Computed values

Fe₃Co (#67); DFT (r2SCAN); average partial charge on iron by Bader partitioning 0.02 e; average partial charge on cobalt by Bader partitioning -0.07 e
ordered Ta₀.₅Nb₀.₅MoB₂ (#38); DFT (r2SCAN); average partial charge on tantalum by Bader partitioning 1.32 e; average partial charge on niobium by Bader partitioning 1.25 e; average partial charge on molybdenum by Bader partitioning 0.56 e; average partial charge on boron by Bader partitioning -0.93 e
Sr₃N₂ (#206); DFT (r2SCAN); average partial charge on strontium by Bader partitioning 1.35 e; average partial charge on nitrogen by Bader partitioning -2.03 e
CsTmS₂ (#194); r2SCAN+rVV10; average partial charge on cesium by Bader partitioning 0.78 e; average partial charge on thulium by Bader partitioning 1.99 e; average partial charge on sulfur by Bader partitioning -1.38 e
La₂PdPt₃Zn₄ (#115); DFT (r2SCAN); average partial charge on lanthanum by Bader partitioning 1.68 e; average partial charge on palladium by Bader partitioning -0.55 e; average partial charge on platinum by Bader partitioning -1.29 e; average partial charge on zinc by Bader partitioning 0.27 e
Sc2GaAl3 (Pmm2); DFT (r2SCAN); average partial charge on scandium by Bader partitioning 1.35 e; average partial charge on gallium by Bader partitioning -1.83 e; average partial charge on aluminum by Bader partitioning -0.29 e
La₂Ce₃AcN₆ (#12); DFT (r2SCAN); average partial charge on lanthanum by Bader partitioning 1.69 e; average partial charge on cerium by Bader partitioning 1.86 e; average partial charge on actinium by Bader partitioning 1.78 e; average partial charge on nitrogen by Bader partitioning -1.79 e
C₁₀H₈Br₂CdI₂N₂ (#14); r2SCAN+rVV10; average partial charge on nitrogen by Bader partitioning -1.33 e; average partial charge on hydrogen by Bader partitioning 0.10 e; average partial charge on cadmium by Bader partitioning 1.03 e; average partial charge on carbon by Bader partitioning 0.20 e; average partial charge on iodine by Bader partitioning -0.53 e; average partial charge on bromine by Bader partitioning -0.06 e